DFT results

* amorphous Al2O3 with 7.2 OH per nm², reaction [C6H5O3P]H* + MoCl5 → [C6H5O3P]MoCl4* + HCl at a full inhibitor layer of phenylphosphonic acid (bound by PhPO3H2 + OH* → PC6H6O3* + H2O; 3.6 per nm²), 1.11 nm² cell, gas at 10 Pa: transition-state theory on HSE06-D3(BJ)//r2SCAN+rVV10 (remark: not checked against measurements; a chelated product may be lower; one patch of a glass that a learned potential made; the slab has a lower form; with estimated vibrations) log10 of the net rate per site in s⁻¹, ignoring competing reactions (250 °C) -13.5, log10 of the net rate per site in s⁻¹, ignoring competing reactions (400 °C) -11.0, log10 of the net rate per site in s⁻¹, ignoring competing reactions (550 °C) -9.4
* clean (0001) facet of Ru, bis(ethylcyclopentadienyl)ruthenium adsorbed on a full inhibitor layer of chlorotrimethylsilane (bound by SiMe3Cl → SiC3H8Cl* + ½ H2; 2.5 per nm²), less one molecule per cell,, 1.57 nm² slab cell, gas phase at 10 Pa: transition-state theory on r2SCAN+rVV10 (remark: not checked against measurements; a better pose may have been missed; the inhibitors move aside, over an unknown barrier; with estimated vibrations) log10 of the equilibrium fractional coverage by the intact molecule, ignoring reactions (250 °C) -7.2
* a-HfO2 with an OH site density of 6.7 sites/nm², H2O adsorbed on a full inhibitor layer of trimethoxy(phenyl)silane (bound by SiPh(OMe)3 + H* → SiC8H11O2* + CH4O; 2.5 per nm²), A = 1.19 nm² per cell: transition-state theory on rev-vdW-DF2//r2SCAN+rVV10 (remark: r2SCAN+rVV10 missed its lab check on layers' densities and losses; one patch of a glass that a learned potential made) Arrhenius activation energy of molecular desorption (250 °C) 0.48 eV, log10 of the rate constant of molecular desorption in s⁻¹ (150 °C) 10.8, log10 of the rate constant of molecular desorption in s⁻¹ (250 °C) 11.9, log10 of the rate constant of molecular desorption in s⁻¹ (350 °C) 12.6, log10 of the rate constant of molecular desorption in s⁻¹ (450 °C) 13.1
* clean (110) facet of W, reaction [C6H5N]H* + HfCp(OMe)3 → [C6H5N]Hf(C5H5)(OMe)2* + MeOH (HfCp(OMe)3 = (cyclopentadienyl)trimethoxohafnium) at a full inhibitor layer of aniline (bound by aniline → C6H6N* + ½ H2; 2.7 per nm²), 1.48 nm² slab cell, gas phase at 10 Pa: transition-state theory on rev-vdW-DF2//r2SCAN+rVV10 (remark: not checked against measurements; with estimated vibrations) log10 of the net rate per site in s⁻¹, ignoring competing reactions (150 °C) -9.3, log10 of the net rate per site in s⁻¹, ignoring competing reactions (250 °C) -9.0, log10 of the net rate per site in s⁻¹, ignoring competing reactions (350 °C) -8.7
* bare TiN(100) slab, reaction [C2H6N]* + Mo(CO)6 → [C2H6N]Mo(CO)5* + CO at a full inhibitor layer of bis(dimethylamino)dimethylsilane (bound by SiMe2(NMe2)2 → SiC4H12N* + C2H6N*; 1.1 per nm²), 1.78 nm² slab cell, gas phase at 10 Pa: transition-state theory on r2SCAN+rVV10 (remark: not checked against measurements; an unconfirmed saddle; with estimated vibrations) log10 of the prefactor of the reaction from the adsorbed state in s⁻¹ (250 °C) 13.1, log10 of the rate constant of the reaction from the adsorbed state in s⁻¹ (250 °C) -7.7
* clean (111) facet of Cu, reaction SiMe2Cl2 → C2H5Cl2Si* + H* (by C-H scission; SiMe2Cl2 = dichlorodimethylsilane), 0.88 nm² slab cell, gas phase at 10 Pa: transition-state theory on r2SCAN+rVV10 (remark: this method missed its lab check on sticking probabilities; with estimated vibrations) log10 of the prefactor of the reaction from the adsorbed state in s⁻¹ (250 °C) 12.4, log10 of the rate constant of the reaction from the adsorbed state in s⁻¹ (250 °C) 0.1
* clean (110) facet of Mo, tricarbonyl(cycloheptatriene)molybdenum adsorbed on a full inhibitor layer of acetic acid (bound by AcOH → C2H3O* + O* + ½ H2; 3.9 per nm²), 1.54 nm² slab cell, gas phase at 10 Pa: transition-state theory on rev-vdW-DF2//r2SCAN+rVV10 (remark: not checked against measurements; with estimated vibrations) log10 of the equilibrium fractional coverage by the intact molecule, ignoring reactions (250 °C) -8.5
* a-SiO2 with an OH site density of 4.1 sites/nm², bis(ethylcyclopentadienyl)ruthenium adsorbed on a full inhibitor layer of (tert-butyl)(dimethylamino)dimethylsilane (bound by SiMe2(tBu)(NMe2) + H* → SiC6H15* + C2H7N; 2.1 per nm²), A = 1.45 nm² per cell: transition-state theory on r2SCAN+rVV10 (remark: not checked against measurements; one patch of a glass that a learned potential made; the slab has a lower form; with estimated vibrations) Arrhenius activation energy of molecular desorption (250 °C) 0.70 eV, log10 of the prefactor of molecular desorption in s⁻¹ (250 °C) 18.2, log10 of the rate constant of molecular desorption in s⁻¹ (150 °C) 9.9, log10 of the rate constant of molecular desorption in s⁻¹ (250 °C) 11.5, log10 of the rate constant of molecular desorption in s⁻¹ (350 °C) 12.6
* β-Si3N4(0001) surface terminated with 6.0 Si-H and 6.0 NH groups per nm², reaction Si-H* + MoCl5 → Si-Cl* + MoHCl4, A = 1.50 nm² per cell: r2SCAN+rVV10 length of the new Si-Cl bond in the product 2.09 Å
* a-MoO3 with 4.1 OH/nm² (Mo native oxide model), reaction Ru(EtCp)2 → C14H17Ru* + H* (by C-H scission; Ru(EtCp)2 = bis(ethylcyclopentadienyl)ruthenium) at a full inhibitor layer of aniline (bound by aniline + OH* → C6H6N* + H2O; 2.7 per nm²), less one molecule per cell,, 1.46 nm² slab cell, gas phase at 10 Pa: transition-state theory on r2SCAN+rVV10 (remark: not checked against measurements; a structure isn't fully relaxed; from a constrained structure, not a true saddle; one patch of a glass that a learned potential made; the product can fall back, so it assumes a further step that takes 1 s; with estimated vibrations) log10 of the net rate per site in s⁻¹, ignoring competing reactions (150 °C) -11.0, log10 of the net rate per site in s⁻¹, ignoring competing reactions (250 °C) -11.6, log10 of the net rate per site in s⁻¹, ignoring competing reactions (350 °C) -11.9
* hydroxylated m-ZrO2(-111) with 4.5 bridging OH/nm², tetrakis(dimethylamido)zirconium adsorbed on a full inhibitor layer of aniline (bound by aniline + OH* → C6H6N* + H2O; 2.3 per nm²), A = 1.33 nm² per cell: HSE06-D3(BJ)//r2SCAN+rVV10 (remark: not checked against measurements) molecular adsorption energy (negative if bound) -1.13 eV